Computed values

Mg₂Ga₂SeS₄ (P3m1) by r2SCAN+rVV10 -> ΔEf -1.2 eV/atom
Dy3Se4 (I-43d) by r2SCAN -> ρ_calc 8.20 g cm⁻³, energy relative to the most stable decomposition products 127 meV per atom, D(EF) 0.66 per eV per atom
tetragonal WSi2 (I4/mmm), (110) surface by r2SCAN -> electron work function 4.2 eV; vs experimental value: WSi2 (I4/mmm): work function = 4.7 eV (approximate mid-value of reported values)
BaSrAs₃ (Pnna), (1 0 0) facet by r2SCAN -> r²SCAN adsorption energy E_ads of molecularly adsorbed NH₃ -0.62 eV
NiPdSi₂ (Pmc2₁), (1 1 0) facet by r2SCAN (remark: on (110), nearest to Si) -> r2SCAN E_act for H₂O_ads dissociation 0.33 eV, r2SCAN final-state (FS) energy of H₂O split into neighbouring adsorbates -2.14 eV, TS energy for H₂O bond scission calculated with the r2SCAN meta-GGA -0.156 eV
β-CsBiS2 (P21/c) by r2SCAN+rVV10 -> lowest E_f (antisite pair) 1.81 eV
Nb₃₂ON₄₀ (Cm), nonmagnetic calculation by r2SCAN -> ΔEf -1.2 eV/atom
Mg₁₆Co₁₅PbGe₁₆ (I-42m) by r2SCAN (remark: the magnetic order is undecided) -> largest local moment 1.15 Bohr magnetons, μ_0M_s 0.00 T, magnitude of the spin polarisation of the Fermi-level density of states 0.00 %
Ba₈Ca₇CdMo₈F₅₆ (P1) by r2SCAN+U -> G 20 GPa, Young's modulus of elasticity 53 GPa
orthorhombic CaHfO3 (Pnma) by r2SCAN -> G 101 GPa, Young's modulus of elasticity 253 GPa
CuNb₂CS₂ (P3m1), (10-11) facet by r2SCAN -> γ_surf 1.0 J m-2
Ti3V2Mn3 (Immm) by r2SCAN -> equilibrium crystal shape (ECS) elongation 1.04, degree of flatness of the equilibrium particle shape 1.03, Wulff-averaged surface energy 2.092 J m-2, formation energy of a 5 nm nanoparticle 0.123 eV/atom
Cd₃TeSe₂ (Fdd2) by DD-r2SCANH with spin-orbit coupling -> smallest vertical gap relative to the band gap Eg, both from DD-r2SCANH 0.00 eV
AgCuZnSiTe₄ (I-4) by r2SCAN+rVV10 -> computed band gap 0.5 eV
Nd₂CoRuSi₂ (P-4m2) by r2SCAN -> G 51 GPa, Young's modulus of elasticity 127 GPa
LuAP (lutetium orthoaluminate) by r2SCAN -> equilibrium crystal shape (ECS) elongation 1.05, degree of flatness of the equilibrium particle shape 1.06, Wulff-averaged surface energy 1.774 J m-2, formation energy of a 5 nm nanoparticle -3.465 eV/atom
lithium metaantimonate (LiSbO₃) (R-3) by r2SCAN -> ΔEf -1.8 eV/atom
Mg40CdZn7N32 (Imm2), (011) surface by r2SCAN (remark: may be polar) -> γ_surf 1.6 J m-2
Sc4TaN5 (Immm), (010) surface by r2SCAN -> r²SCAN adsorption energy E_ads of molecularly adsorbed N₂ -0.44 eV
Sc₂Co₅GaB₂ (P4/mbm) by r2SCAN -> largest local moment 0.55 Bohr magnetons, μ_0M_s 0.00 T, magnitude of the spin polarisation of the Fermi-level density of states 0.00 %, energy advantage of parallel spin alignment over the best alternative arrangement -11 meV per magnetic atom
ZrReSi (Pnma) by r2SCAN -> total magnetic moment per atom 0.0 Bohr magnetons per atom
Li₆Zr₂O₇ (C2/c) by r2SCAN -> total magnetic moment per atom 0.0 Bohr magnetons per atom
ZrMnGe₂ (Pbam) by r2SCAN -> compression modulus 91 GPa
zinc ultraphosphate (ZnP₄O₁₁) (P-1) by r2SCAN -> G 33 GPa, Young's modulus of elasticity 76 GPa